Q: What does BEEF-vdW give for intermetallic Nb8Mo(100) surface (I4/mmm, no. 139) (9.8 Å slab)?
A: The electron work function is 3.85 eV.

Q: What does GGA-PBEsol give for Bi on the Sn site in zeta-Cu10Sn3 (P6_3/m, no. 176) (site fraction 1/6)?
A: The near-Fermi-level density of states (DOS, window half-width ≈ 0.4 eV) is 0.253 states/eV per atom.

Q: What does GGA-PBEsol give for the neutral Ta vacancy (site 2 of 3) in C8Si5Ta3 (Pm, no. 6) (relative to the pure elements, supercell of 32 atoms)?
A: The energy of formation is 2.70 eV.

Task: estimate the GGA-PBEsol result for the manganese iron copper telluride MnFeCu2Te4 (P-42m, no. 111) (remark: not the ground state).
Answer: total magnetic moment per atom 0.64 μB per atom

Q: What does r²SCAN give for Ta on the Zr site in zirconium iridium nickel silicide Zr2IrNi3Si4 (P-4m2, no. 115) (site fraction 1/8)?
A: The length of lattice vector a is 3.773 Å, the cell length c is 9.719 Å and the change in cell volume per atom is -0.814 %.

Task: estimate the vdW-DF-cx result for CuSbSe(100) surface (Pmn2_1, no. 31) (9.6 Å slab) (remark: doubtful: it includes the strain energy of another functional's geometry).
Answer: surface energy per unit area 0.75 J m-2

Task: estimate the r²SCAN result for CoFeGe2Sc4Si2 (Cm, no. 8).
Answer: volume per atom 16.4 Å^3/atom

Q: What does GGA-PBEsol give for the (100) surface of La2Ni4P3 (I-4m2) (7.9 Å film)?
A: The near-Fermi-level density of states (DOS, window half-width ≈ 0.2 eV) is 0.675 states/eV per atom.

Q: What does GGA-PBEsol give for a substitutional Co dopant in lonsdaleite Ge (site fraction 1/48) (remark: doubtful)?
A: The energy of substitution is 1.31 eV.

Q: What does vdW-DF-cx give for a (010)-oriented surface of calcium iridium boride CaIr2B2 (Fddd, no. 70) (6.9 Å slab)?
A: The near-Fermi-level density of states (DOS, window half-width ≈ 0.2 eV) is 0.390 states/eV per atom.

Task: estimate the r2SCAN+D3(BJ) result for Ta on the Hf site (next to 6 Te) in Hf2SeTe5Zr (P3m1, no. 156) (site fraction 1/8).
Answer: energy of substitution 1.98 eV

Task: estimate the HSE12s result for Ti on the Y site in intermetallic YNi3Zn2 (Cmmm, no. 65) (site fraction 1/6).
Answer: near-Fermi-level density of states (DOS, window half-width ≈ 0.4 eV) 0.451 states/eV per atom

Task: estimate the r2SCAN+D3(BJ) result for an ultrathin sheet of Pd2PtSe3Te3 (R3, no. 146) (N = 3 layers).
Answer: calculated band-gap energy 0.00 eV

Task: estimate the HSE result for the neutral Al vacancy (site 1 of 5) in ordered In0.5Al2.5N2P (Cm, no. 8) (relative to the pure elements, supercell of 36 atoms) (remark: doubtful: it includes the strain energy of another functional's geometry).
Answer: energy of formation 1.42 eV

Task: estimate the optPBE-vdW result for Be on the Si site in hafnium silicide Hf5Si3 (P6_3/mcm, no. 193) (site fraction 1/12).
Answer: energy of substitution 1.59 eV

Task: estimate the r²SCAN result for a (010)-oriented surface of barium germanide Ba3Ge4 (Immm, no. 71) (12.4 Å slab).
Answer: surface energy per unit area 0.81 J m-2

Task: estimate the LDA result for Al2InNP2(100) surface (Imm2, no. 44) (3.8 Å slab).
Answer: ionisation energy 6.00 eV

Task: estimate the PBEsol+D3(BJ) result for TeP2O6F2 (P-3).
Answer: electron effective mass 1.23 mₑ

Q: What does r2SCAN+rVV10+SOC give for an ultrathin sheet of F8Ge2Sn (C2/m, no. 12) (1 monolayer)?
A: The electron affinity (EA) is 3.25 eV.

Task: estimate the r²SCAN result for a (100)-oriented surface of potassium silver vanadium selenide K2AgVSe4 (Fddd, no. 70) (5.9 Å slab).
Answer: max. atomic spin moment ms 1.913 Bohr magnetons

Task: estimate the WC result for a (10-10)-oriented surface of cobalt gallium germanide Co2Ga2Ge (P-3m1, no. 164) (3.4 Å slab).
Answer: near-Fermi-level density of states (DOS, window half-width ≈ 0.2 eV) 0.855 states/eV per atom

Task: estimate the r2SCAN+D4 result for the neutral La vacancy in BaLaNO (Pca2_1, no. 29) (32-site supercell).
Answer: M_tot per cell 3 Bohr magnetons and max. atomic spin moment ms 0.756 Bohr magnetons

Task: estimate the LDA result for YInO3 (P63cm) (remark: doubtful: it includes the strain energy of another functional's geometry).
Answer: enthalpy of formation -2.96 eV/atom

Task: estimate the GGA-PBEsol result for P on the Si site (site 4 of 9) in GeSi9Sn2 (Pmm2, no. 25) (site fraction 1/36).
Answer: calculated energy of the lowest unoccupied state relative to the highest occupied state 0.000 eV